GaBi, (110) film, about 11 Å thick, with Sb for the outermost Bi; HSE06+D3(BJ); computed E_g^dir 0.419 eV
CdSiP2, (11-20) film, about 8 Å thick (on the ordered crystal's own axes); PBEsol; ionisation energy 5.17 eV